We ran transition-state theory on rev-vdW-DF2//r2SCAN+rVV10 on the reaction RuCp2 → C10H9Ru* + H* (by C-H scission, on the surface's metal atoms; RuCp2 = bis(cyclopentadienyl)ruthenium) at a full inhibitor layer of aniline (bound by aniline → C6H6N* + ½ H2; 4.5 per nm²), less one molecule per cell, on bare TiN(100) (1.78 nm² cell, gas at 10 Pa) (remark: not checked against measurements; an unconfirmed saddle; assumes that the H is carried off; other bonds change too; with estimated vibrations) and found that its log10(r$_{net}$ / s⁻¹) per site at 150 °C, competing reactions neglected is -0.1, its log10(r$_{net}$ / s⁻¹) per site at 250 °C, competing reactions neglected is 0.3 and its log10(r$_{net}$ / s⁻¹) per site at 350 °C, competing reactions neglected is 0.4. When the point defect As$_{Ga}$ in β-Ga$_{2}$O$_{3}$ (C2/m, #12) (charge +2, on the Ga site with 4 O at 1.84 to 1.87 Å, atom: O with 1 As at 1.71 Å and 2 Ga at 1.93 to 2.13 Å, 1.7 Å from the defect) is calculated with DFT-r2SCAN, the O Bader charge q (ground state) is -1.21 e and the Bader charge difference Δq of O (defective minus pristine crystal) is 0.09 e.